r2SCAN ΔSCF gives an O atom (neighbours Ga at 1.87 Å (which has 4 O), Zn at 1.97 Å (4 O), Zn at 2.03 Å (4 O), Zn at 2.43 Å (5 O); 2.29 Å from the defect) at an O vacancy (charge +2; the missing O was bonded to 1 Ga and 2 Zn; nearest metals Zn at 2.0 Å, Ga at 2.0 Å, Zn at 2.2 Å, Ga at 3.2 Å and Zn at 3.2 Å) in amorphous GaZnO_x (Ga/Zn = 1/2) (remark: not checked against measurements; a learned potential made the glass; includes a lasting rearrangement of the glass; without the cell's charged background, about 0.2 eV higher per unit of positive charge) an O 1s binding energy relative to the average for oxygen in the defect-free film of 0.13 eV.

HSE06 ΔSCF on r2SCAN geometries gives an O atom (neighbours Zn at 1.88 Å (which has 3 O), In at 2.01 Å (4 O), In at 2.08 Å (6 O); 2.96 Å from the defect) at an O vacancy holding one H (charge +1; as H on metal; the missing O was bonded to 1 In, 1 Ga and 1 Zn; nearest metals Ga at 1.9 Å, Zn at 2.2 Å, Zn at 2.7 Å, In at 3.0 Å and Ga at 3.7 Å) in amorphous phase of In-Ga-Zn-O with 2:1:2 cation stoichiometry (remark: not checked against measurements; a learned potential made the glass; without the cell's charged background, about 0.2 eV higher per unit of positive charge) an O 1s binding energy relative to the average for oxygen in the defect-free film of -0.06 eV.

HSE06 ΔSCF predicts that an O atom (bonded to 2 Al at 1.69 Å with an angle of 123°; 2.5 Å into the amorphous Al2O3 from the interface) in a stack of Al2O3 on GaSb(001) (Ga-term.) (remark: atoms' shifts narrowly missed their lab check; one small model of the interface) has an oxygen 1s binding energy minus its average over the interior of the amorphous Al2O3 layer of -2.00 eV.

r2SCAN ΔSCF gives an O atom (neighbours Ga at 1.84 Å (which has 4 O), Zn at 1.95 Å (4 O), Zn at 1.98 Å (5 O), Zn at 2.29 Å (4 O); 3.01 Å from the defect) at interstitial H (charge -1; as H on metal; nearest metals Zn at 1.6 Å, Zn at 1.7 Å, In at 2.9 Å, In at 2.9 Å and Zn at 3.0 Å) in amorphous phase of In-Ga-Zn-O with 1:1:4 cation stoichiometry (remark: not checked against measurements; a learned potential made the glass; usually not the lowest form at this charge; without the cell's charged background, about 0.2 eV higher per unit of positive charge) an O 1s binding energy relative to the average for oxygen in the defect-free film of 0.30 eV.